DFT results

With PET-MAD-S 1.6 (machine-learned potential), we obtain for AlAsBSb [P3m1, No. 156] a lowest optical-branch frequency at the BZ center (negative for an imaginary mode) of 70.35 cm^-1.
With PBEsol+U, we obtain for cubic BaTiO3 [Pm-3m] (-2% uniaxial strain along [001]) a theoretical smallest valence-to-conduction band gap at the same k-point of 2.331 eV. When unstrained BaTiO3 (Pm-3m) is measured, the band gap is 3.41 eV (thermal gap from high-temperature equilibrium conductivity (above 600 C), conductivity minimum vs PO2).
Calculations on WMoS4 [C2/m] (at 6 GPa) with PBE+D3(BJ) yield a direction-averaged hole mass m_h (harmonic mean) of 0.534 m_0.
With r²SCAN, we obtain for CdMgSSe [Pmm2] an average electron effective mass of 0.20 m_0.
With mBJ, we obtain for ordered Mg0.375Cd0.125Zn0.5Se [Pm, No. 6] an average electron effective mass of 0.22 m_0.
Calculations on Ge2ZrHfO6 [Pmm2] with GGA-PBEsol yield a formation energy per atom of -2.3 eV atom⁻¹.
Calculations on ZrNbTi2Si4 [Cmmm] with optB88-vdW yield a mean atomic volume of 16 Å^3/atom.
With r²SCAN, we obtain for 1T-CrSe2 ((0001) biaxial strain, ε = +1.5%) a total magnetic moment per atom of 0.8 μ_B/atom.
Calculations on RuNiCuAl [P4mm] (+1% uniaxial strain along [001]) with RPBE yield a theoretical band-gap energy of 0.0 eV.
With SevenNet-l3i5 (machine-learned potential), we obtain for the Pt-Ni-Al compound Pt4NiAl5 [P3m1, No. 156] a formation energy per atom of -0.7 eV atom⁻¹.
Calculations on GeNi3PtSi3 [Pm, No. 6] (-1.5% uniaxial deformation along [001]) with GGA-PBE yield a mean atomic volume of 13 Å^3/atom.
With LDA+SOC, we obtain for gadolinium ruthenium germanide (GdRu2Ge2) [I4/mmm, No. 139] a D(E) averaged from about 0.2 eV below to about 0.2 eV above E_F of 0.725 states/eV per atom and a largest on-site spin moment of 6.830 μB.